Computed values

| Formula | Case | Method | Remark | Ru 3d5/2 CLS in the initial-state approximation, relative to Ru bonded to 4 O in an isolated RuO₄ molecule [eV] |
|---|---|---|---|---|
| chlorinated rutile TiO2(110), with 2.6 terminal Cl and 2.6 bridging Cl per nm² | Ru atom (bonded to 4 O) of intact adsorbed RuO4, θ = 0.87 nm⁻² | r2SCAN ΔSCF on r2SCAN+rVV10 geometries | not checked against measurements; less sure for a transition metal in a compound | 1.12 |